{"compound": "Bi4Ti3O12 (bismuth titanate)", "space_group": "Aea2", "system": "hole carriers", "method": "r2SCAN with spin–orbit coupling", "remark": "The holes are so heavy that they may hop rather than move in bands, which the calculation assumes", "Seebeck coefficient at 600 K (doping 1e+18 per cm³) [μV/K]": 800, "Seebeck coefficient at 600 K (doping 1e+19 per cm³) [μV/K]": 602, "Seebeck coefficient at 600 K (doping 1e+20 per cm³) [μV/K]": 403, "Seebeck coefficient at 600 K (doping 1e+21 per cm³) [μV/K]": 202}